Task: estimate the r²SCAN result for near-interfacial F_i defect in an a-Al2O3/a-InGaZnO4 stack (6.3 Å into the amorphous InGaZnO4 from interface 2, bonded to 2 In at charge +1, bonded to 2 In + 1 Zn at charge -1, Fermi level at the VBM of amorphous InGaZnO4, against F2 molecules) (remark: one site in one model; includes a wider rearrangement of the stack; the defect moves or rebonds away from this site; not converged with the cell's size; its depth differs with its charge; not checked against measurements).
Answer: ΔE_f, charge state -1 -1.34 eV

Q: What does r²SCAN give for interstitial O in amorphous Ga-Zn oxide (Ga:Zn = 2:1) (at a site where it rests at charge 0 as a peroxide ion, with O bonded to Ga at 1.96 Å, Zn at 2.02 Å, and O bonded to Zn at 1.98 Å, Ga at 1.98 Å, Fermi level at the conduction band minimum, against ½O2) (remark: a learned potential made the glass; not checked against measurements, and a related check on crystals missed; one site in one model; includes a lasting rearrangement of the glass)?
A: The ΔE_f (charge -2) is -1.98 eV.

Q: What does HSE give for near-interfacial O_i defect in an a-HfO2/a-InGaZnO4 stack (3.2 Å into the amorphous HfO2 from interface 2, bonded to 1 Hf + 1 O at charge +2, bonded to 1 Ga + 2 In + 1 Zn at charge -2, Fermi level at the VBM of amorphous InGaZnO4, against O2 molecules) (remark: one site in one model; the defect moves or rebonds away from this site; not checked against measurements)?
A: The ΔE_f, charge state 0 is 0.74 eV.

Task: estimate the RPBE//rev-vdW-DF2 result for SiFI2 adsorbed on Si-terminated ZrSi2(021) (axes c < a < b) (remark: the same calculation in rev-vdW-DF2 missed its lab check).
Answer: formation energy relative to HF(g), SiH4(g), HI(g) and H2(g) -2.52 eV

Task: estimate the RPBE//rev-vdW-DF2 result for Cp adsorbed on Al-terminated NiAl(100) (remark: the same calculation in rev-vdW-DF2 missed its lab check).
Answer: E_f (vs. CH4(g), H2(g)) 5.27 eV

Task: estimate the r²SCAN+rVV10//rev-vdW-DF2 result for SiF3 adsorbed on CoSi2(110) exposing both Co and Si atoms (remark: the same calculation in rev-vdW-DF2 missed its lab check).
Answer: formation energy relative to HF(g), SiH4(g) and H2(g) -5.01 eV

Q: What does RPBE//rev-vdW-DF2 give for CHCHCCHCHC_ads on rhodium (100) (remark: the same calculation in rev-vdW-DF2 missed its lab check)?
A: The E_f (vs. CH4(g), H2(g)) is 7.33 eV.

Task: estimate the HISS result for O at an interstitial site near the interface between (1-100)-oriented 4H-SiC and its SiO2 overlayer (0.0 Å into the 4H-SiC from interface 2, bonded to 1 C + 1 Si at charge +1, bonded to 2 Si at charge -2, Fermi level at the VBM of 4H-SiC, against O2 molecules) (remark: one site in one model; the defect moves or rebonds away from this site; not checked against measurements).
Answer: ΔE_f, charge state -2 5.40 eV

Task: estimate the rev-vdW-DF2 result for Ti(C6H6)2(NH3) adsorbed on TiN(100) exposing both N and Ti atoms (remark: this method missed its lab check).
Answer: E_f (vs. Ti(s), CH4(g), NH3(g), H2(g)) 11.64 eV

Q: What does optB88-vdW//rev-vdW-DF2 give for CH3CCHCCH3 on Al/Cu-terminated θ-CuAl2(101) (remark: the same calculation in rev-vdW-DF2 missed its lab check; the surface itself rearranges)?
A: The E_f (vs. CH4(g), H2(g)) is 4.78 eV.

Q: What does HSE give for V_Si near the interface of Al2O3 on the 4H polytype of SiC, (0001) face (5.9 Å into the 4H-SiC from interface 1, the Si face, (0001), of 4H-SiC against Al2O3, at a site bonded to 4 C, Fermi level at the VBM of 4H-SiC, against Si) (remark: one site in one model; not checked against measurements)?
A: The ΔE_f, charge state -1 is 9.52 eV, the ΔE_f, charge state -2 is 11.93 eV, the ΔE_f, charge state -3 is 14.62 eV and the ΔE_f, charge state -4 is 17.78 eV.

Task: estimate the rev-vdW-DF2 result for CH3CCHC(CH3)O adsorbed on Al/Cu-terminated η2-CuAl(001) (axes b < c < a) (remark: this method missed its lab check).
Answer: formation energy relative to CH4(g), H2O(g) and H2(g) 3.67 eV

Task: estimate the r²SCAN result for chlorine interstitial defect in amorphous In-Ga-Zn oxide of metal composition In:Ga:Zn = 2:1:2 (site average, E_F at the conduction-band edge, referenced to ½Cl2) (remark: a learned potential made the glass; not checked against measurements).
Answer: ΔE_f (charge -1) -0.83 eV

Q: What does optB88-vdW//rev-vdW-DF2 give for CH2 on silicon-terminated tetragonal WSi2(112) with a pre-existing CH3 coverage of 4.8 per nm² (supercell area of 1.24 nm²) (remark: the same calculation in rev-vdW-DF2 missed its lab check on clean surfaces)?
A: The E_f (vs. CH4(g), H2(g)) is 0.92 eV.

Task: estimate the HSE result for interstitial O near the interface of amorphous HfO2 on amorphous In2O3 (3.1 Å into the amorphous HfO2 from interface 1, bonded to 3 Hf at charge 0, bonded to 3 Hf at charge -2, Fermi level at the VBM of amorphous In2O3, against O2 molecules) (remark: one site in one model; includes a wider rearrangement of the stack; the defect moves or rebonds away from this site; not converged with the cell's size; its depth differs with its charge; not checked against measurements).
Answer: ΔE_f, charge state -2 2.75 eV

Q: What does RPBE//rev-vdW-DF2 give for Al(N(CH3)2) adsorbed on Al-terminated Ni2Al3(10-11) (remark: the same calculation in rev-vdW-DF2 missed its lab check)?
A: The E_f (vs. Al(s), CH4(g), NH3(g), H2(g)) is 1.85 eV.

Q: What does r²SCAN give for an O vacancy near the interface of amorphous Al2O3 on ZnO(11-20) (3.5 Å into the amorphous Al2O3 from interface 2, at a site bonded to 3 Al, Fermi level at the VBM of ZnO, against O2 molecules) (remark: one site in one model; a nearby site is lower; a lower state of another sort isn't counted; not converged with the cell's size; a lower structure may be missing; not checked against measurements)?
A: The ΔE_f, charge state +2 is 2.50 eV.

Q: What does HSE give for near-interfacial O_i defect in an a-Al2O3/a-InGa3Zn2O8 stack (on the a-InGa3Zn2O8 side, 6.9 Å from interface 2, bonds: 2 O at charge +2, 1 Ga and 2 In at charge -2, Fermi level at the valence band maximum of a-InGa3Zn2O8, chemical potential from O2 molecules) (remark: one site in one model; includes a wider rearrangement of the stack; the defect moves or rebonds away from this site; not converged with the cell's size; its depth differs with its charge; not checked against measurements)?
A: The ΔE_f, charge state -1 is 3.22 eV.

Q: What does DD-PBE0 give for an O2_i molecule in a-In-Ga-Zn-O at an In:Ga:Zn atomic ratio of 2:1:1 (for E_F at the CB minimum and a reservoir of O2 gas, at the edge of a void where it settles at charge 0 as triplet O2 with a 2.56 Å O–In bond, the remaining O having zero metal coordination) (remark: a learned potential made the glass; not checked against measurements, and a related check on crystals missed; without dispersion; one site in one model)?
A: The ΔE_f (charge 0) is 1.09 eV, the ΔE_f (charge -1) is -0.08 eV and the ΔE_f (charge -2) is -0.93 eV.

Q: What does rev-vdW-DF2 give for N(ads) on Mo(110) with 2.3 C5H4Et(ads) per nm² already present (supercell area of 1.75 nm²) (remark: this method missed its lab check on clean surfaces)?
A: The E_f (vs. NH3(g), H2(g)) is -0.92 eV.

Q: What does optB88-vdW//rev-vdW-DF2 give for O adatom on Ir(211) precovered with 9.1 O atoms per nm² (supercell area of 1.09 nm²) (remark: the same calculation in rev-vdW-DF2 missed its lab check on clean surfaces; the layer rearranges into a higher form than its reference, and a lower one may exist; the layer has a lower arrangement that the search missed; the search may have missed a lower arrangement of the layer)?
A: The E_f (vs. H2O(g), H2(g)) is 1.20 eV and the ΔΔE_ads vs. clean surface (positive = weaker binding) is 1.45 eV.

Q: What does r²SCAN+rVV10 give for sulfur on the oxygen site near the a-HfO2/1L-MoS2 interface (1.4 Å into the amorphous HfO2 from interface 2, at a site bonded to 3 Hf, Fermi level at the VBM of monolayer MoS2, against orthorhombic S8 and O2 molecules) (remark: one site in one model; includes a wider rearrangement of the stack; not converged with the cell's size; an unsure charge correction; not checked against measurements)?
A: The ΔE_f, charge state +6 is -0.38 eV and the ΔE_f, charge state +5 is -0.24 eV.

Task: estimate the RPBE//rev-vdW-DF2 result for SiH2Cl adsorbed on Si-terminated TaSi2(10-12) precovered with 9.2 Cl per nm² (1.53 nm² cell) (remark: the same calculation in rev-vdW-DF2 missed its lab check on clean surfaces; the surface itself rearranges; the layer rearranges into a higher form than its reference, and a lower one may exist; the layer has a lower arrangement that the search missed; may include a further rebuilding of the surface; the layer is metastable).
Answer: formation energy relative to SiH4(g), HCl(g) and H2(g) 0.77 eV and ΔΔE_ads vs. clean surface (positive = weaker binding) 1.77 eV

Task: estimate the HISS result for an O vacancy near the HfO2/Ga-terminated GaAs(001) interface (1.1 Å into the amorphous HfO2 from interface 2, the lower cation-terminated (001) face of GaAs against HfO2, at a site bonded to 1 Ga + 2 Hf, Fermi level at the VBM of GaAs, against O2 molecules) (remark: one site in one model; includes a wider rearrangement of the stack; the defect moves or rebonds away from this site; not converged with the cell's size; a lower structure may be missing; not checked against measurements).
Answer: ΔE_f, charge state +2 1.02 eV